Computed values

With DFT (PBE), we obtain for the (001) surface of PtNi2 [Immm] (11.6 Å film) (remark: doubtful: it includes the strain energy of another functional's geometry) an E_surf of 2.4 J/m2.

Calculations on NbO(110) [Pm3̄m, #221] (10.9 Å thin film) with DFT (PBEsol) yield an E_surf of 2.4 J/m2.

Calculations on the (0001) surface of WCoAl [P3112] (10.7 Å film) with DFT (PBE) (remark: doubtful: it includes the strain energy of another functional's geometry) yield an E_surf of 1.6 J/m2.

Calculations on β-NaBH₄(001) [P4₂/nmc, #137] (8.7 Å thin film) with PET-OMat-S (machine-learned potential) yield an E_surf of 0.1 J/m2.